Sc3Pd2Al7 (space group R-3m, #166) | r2SCAN meta-GGA | D(EF): 0.47 per eV per atom
La3Cu4Ge4 (space group Immm, #71) | r2SCAN meta-GGA | D(EF): 0.27 per eV per atom